Simulation summary

* trigonal VCr4Te8 (P-3m1, No. 164), Se_{Te} (3-fold site), 1 of 16 replaced: MS-B86bl electronic DOS in a window of about ±0.4 eV centered on the Fermi energy 0.420 states/eV per atom, DOS spin polarization near EF 60.53 %, cell spin magnetic moment 26.88 μB, largest on-site spin moment 3.291 μB
* rutile tungsten dioxide, S_{O}, 12.5% S doping: r2SCAN+SOC (remark: doubtful: the cells may differ in a second way, such as a distortion that only some of them made, so their differences needn't come from the stated change) electronic DOS in a window of about ±0.4 eV centered on the Fermi energy 0.296 states/eV per atom
* triclinic GaB4AsP3Sb (P1, No. 1): PET-OMAD-S (machine-learned potential) E_f -0.13 eV atom⁻¹
* hexagonal AlTi4SiN2 (P-6m2, No. 187), neutral V_{Al}, pure-element reservoirs, 32-atom supercell: DFT-PBEsol E_form 3.31 eV
* rhombohedral Ni2FeMn (R3m, No. 160): DFT-PBEsol (remark: doubtful) a-axis length 2.437 Å, lattice constant c 24.02 Å, mass per unit volume 9.199 g/cm3, average distance from each atom to its closest neighbor 2.406 Å, minimum interatomic distance 2.375 Å
* MgTa2Se3S (Pmn21): DFT (r2SCAN) E_f -1.11 eV atom⁻¹
* monoclinic RbCsTe3 (Cc, No. 9), neutral V_{Te} (site 3 of 3), pure-element reservoirs, 30-atom supercell: DFT (r2SCAN) (remark: doubtful: it includes the strain energy of another functional's geometry) E_form 0.61 eV
* monoclinic Zn3HgSSe3 (Cm, No. 8): DFT-PBEsol electron band mass 0.06 mₑ
* rhombohedral Al2HfSc4(10-11) surface (R-3m, No. 166), 4.1 Å slab: DFT (r2SCAN) electronic DOS in a window of about ±0.2 eV centered on the Fermi energy 1.768 states/eV per atom
* hexagonal W3Ta3SiGe2 (P-6, No. 174): AM05 (remark: doubtful: it includes the strain energy of another functional's geometry) E_f -0.27 eV atom⁻¹
* monoclinic Pt3VS3Se5 (Cm, No. 8): r2SCAN+D3(BJ) V/N 20.3 A^3/atom
* trigonal TaZr2Hf2Se10 (P-3m1, No. 164), neutral Hf_{i}, 45-site supercell: HISS electronic DOS in a window of about ±0.4 eV centered on the Fermi energy 0.272 states/eV per atom
* monoclinic V2Ti2C3(001) surface (C2/m, No. 12), 14.8 Å slab: hybrid DFT (HSE06) (remark: doubtful: the cells may be in different spin or electronic states, so their differences needn't come from the stated change) electronic DOS in a window of about ±0.2 eV centered on the Fermi energy 0.252 states/eV per atom
* RbScGeBr6 (P312), In substituting for Sc, 1 in 6: DFT-PBEsol substitution energy 3.74 eV
* monoclinic MgBa5(100) surface (C2/m, No. 12), 20.5 Å slab: r2SCAN+D3(BJ) surface energy σ 0.37 J/m2
* monoclinic Y4PSe2S (P2/m, No. 10), Br_{S}, 1 of 4 replaced: DFT (r2SCAN) substitution energy 2.40 eV